Crystal & Space group & Functional & Remark & Cross-section at the first peak of the P K edge by the Bethe-Salpeter equation [Mb] \\
\hline
yavapaiite-type BaO$_8$P$_2$Zr & - & the Bethe-Salpeter equation for an X-ray absorption spectrum (on r2SCAN's bands) & - & 0.18 \\
trigonal GaHKP & P3m1, no. 156 & the Bethe-Salpeter equation for an X-ray absorption spectrum (on r2SCAN's bands) & - & 0.32 \\
orthorhombic KNa$_2$P & Pmmn, no. 59 & the Bethe-Salpeter equation for an X-ray absorption spectrum (on r2SCAN's bands) & - & 0.26 \\
O-form O$_5$P$_2$ & - & the Bethe-Salpeter equation for an X-ray absorption spectrum (on r2SCAN's bands) & - & 1.27 \\
hexagonal AsCa$_3$P$_2$ & P$\bar{6}$2m, no. 189 & the Bethe-Salpeter equation for an X-ray absorption spectrum (on r2SCAN's bands) & - & 0.22 \\
luzonite-type InGa3P4 & P-43m & the Bethe-Salpeter equation for an X-ray absorption spectrum (on r2SCAN's bands) & - & 0.34 \\
orthorhombic Be$_2$N$_3$P & Cmc2$_1$, no. 36 & the Bethe-Salpeter equation for an X-ray absorption spectrum (on r2SCAN's bands) & - & 0.75 \\
triclinic PrP$_3$O$_9$·5H$_2$O & P$\bar{1}$, no. 2 & the Bethe-Salpeter equation for an X-ray absorption spectrum (on r2SCAN's bands) & at one of P's 3 sites & 0.74 \\
monoclinic Cd$_2$Cl$_2$P & P2$_1$/c, no. 14 & the Bethe-Salpeter equation for an X-ray absorption spectrum (on r2SCAN's bands) & - & 0.41 \\